DFT results

According to HSE06 hybrid DFT, Co incorporated on the Al sublattice (Co_Al) in Al₇BN₈ (Cm, #8) (alloy with ordered site occupancy, 4b crystallographic site with 4 adjacent nitrogen atoms, 1.90 Å away on average) has a distance from the Co atom to its nearest neighbour, N (charge -1) of 1.97 Å, a displacement of the Co atom from the lattice site (charge -1) of 0.04 Å, a distance from the Co atom to its nearest neighbour, N (charge -2) of 2.02 Å and a displacement of the Co atom from the lattice site (charge -2) of 0.29 Å.